According to rev-vdW-DF2, Bi₄S₃ in No. 166 has a volume of 28.4 Å³ per atom.